Task: estimate the r2SCAN, for the best-conducting or the mean polarisation result for BaGa3Ge in I4mm.
Answer: lowest plasmon energy for the electric field along the most conductive direction or averaged over directions 12.38 eV

Q: What does PBEsol, for the best-conducting or the mean polarisation give for B2 AlPd (wavelength: 633, thickness: 10)?
A: The lowest plasmon energy for the electric field along the most conductive direction or averaged over directions is 2.21 eV.